DFT results

- Ge2TeSe4S2 (space group Cm): r2SCAN+rVV10 volume 23.7 Å^3/atom
- Ag$_{2}$Ga$_{2}$Te$_{3}$Se (space group Fmm2): PET-MAD-S 1.6 (machine-learned potential) S-wave velocity of the polycrystalline material 1.714 km s⁻¹, θ$_{D}$ from elastic constants 186.0 K
- LiAs(100) (space group P2$_{1}$/c), 10.2 Å film: HSE06 E$_{vac}$ − E$_{VBM}$ 4.09 eV
- Rh2Co5 (space group R-3m): SevenNet-l3i5 (machine-learned potential) lowest zone-centre optic mode frequency (negative when imaginary) 58.62 cm^-1
- SnGeBi$_{4}$Se$_{8}$ (space group Cm): HSEsol computed min. direct gap 0.225 eV
- ScRh$_{3}$B$_{4}$ (space group P6$_{3}$/m), neutral Rh vacancy, 32-atom cell: r²SCAN mean density of states in a window of roughly ±0.4 eV centred on E$_{F}$ 0.231 states/eV per atom
- SrScSn(100) (space group P4/nmm), 11.9 Å film: MS1 (remark: doubtful: it includes the strain energy of another functional's geometry) specific surface energy 0.88 J/m^2
- La$_{2}$Ir$_{4}$AsP$_{3}$ (space group P$\bar{4}$m2), As-site Si, 1 in 4: vdW-DF3-opt1 mean density of states in a window of roughly ±0.4 eV centred on E$_{F}$ 0.483 states/eV per atom
- ScHfAg(110) (space group Pnma), 8.5 Å film: HSE06 (remark: doubtful: it includes the strain energy of another functional's geometry) specific surface energy 1.56 J/m^2
- SrCaNiZn(11$\bar{2}$0) (space group R3m), 8.3 Å film: r2SCAN+rVV10 (remark: doubtful) mean density of states in a window of roughly ±0.2 eV centred on E$_{F}$ 0.534 states/eV per atom
- YbZn$_{11}$ (space group I4$_{1}$/amd), Zn-site Cd (site 1 of 3), 1 in 22: r²SCAN a 10.53 Å, c-axis lattice parameter 6.740 Å, ⟨d$_{NN}$⟩ (dopant site, 12-fold coordination) 2.856 Å, volume change per atom 1.873 %
- Cs$_{2}$FeH$_{4}$ (space group I4/mmm): LDA magnetic moment per atom 0.29 μ_B/atom
- HfAg$_{4}$Zn$_{5}$(110) (space group P4/mmm), 8.7 Å film: r2SCAN+D3(BJ)-ATM workfunction 4.39 eV
- TiRh8 (space group I4/mmm), (110) surface, 5.7 Å film: N12 (remark: doubtful: it includes the strain energy of another functional's geometry) specific surface energy 2.38 J/m^2
- scheelite-type UGeO$_{4}$(001), 5.5 Å film: PBEsol specific surface energy 1.00 J/m^2
- Sc$_{2}$LiAgSe$_{4}$ (space group Ima2): HSE06 volume 21.5 Å^3/atom
- Sn$_{2}$Ge$_{3}$C (space group Cm), neutral interstitial C, 30-atom cell: AM05 mean density of states in a window of roughly ±0.4 eV centred on E$_{F}$ 0.186 states/eV per atom
- Hf3Ti2In3 (space group P63/mcm): PET-MAD-S 1.6 (machine-learned potential) Voigt–Reuss–Hill shear modulus 37.33 GPa, VRH-averaged elastic modulus E 99.80 GPa, c$_{11}$ 165.2 GPa, c$_{12}$ 101.8 GPa, c$_{13}$ 60.71 GPa, c$_{33}$ 150.3 GPa
- TaNbP$_{4}$ (space group P1): HSE06 computed band gap 0.00 eV
- Ti$_{8}$Co$_{2}$PdSb$_{4}$ (space group C2): r²SCAN a 11.45 Å, lattice parameter b 10.34 Å, c-axis lattice parameter 4.926 Å
- ScHfNi(001) (space group Pnma), 15.3 Å film: r²SCAN mean density of states in a window of roughly ±0.2 eV centred on E$_{F}$ 0.789 states/eV per atom
- Mg$_{2}$ZrO$_{4}$ (space group C2/m): PBEsol lowest zone-centre optic mode frequency (negative when imaginary) 151.3 cm^-1
- CaPd$_{4}$Ga$_{2}$Al(10$\bar{1}$0) (space group R$\bar{3}$m), 5.0 Å film: r2SCAN+D3(BJ) (remark: doubtful) mean density of states in a window of roughly ±0.2 eV centred on E$_{F}$ 0.370 states/eV per atom
- MgScPt(10$\bar{1}$0) (space group P$\bar{6}$2m), 18.4 Å film: HSE06 (remark: doubtful: it includes the strain energy of another functional's geometry) specific surface energy 1.28 J/m^2